{"formula": "orthorhombic MgYZn4", "sg": "Immm, No. 71", "xc": "PBEsol", "Debye temperature from elastic constants [K]": 318.0}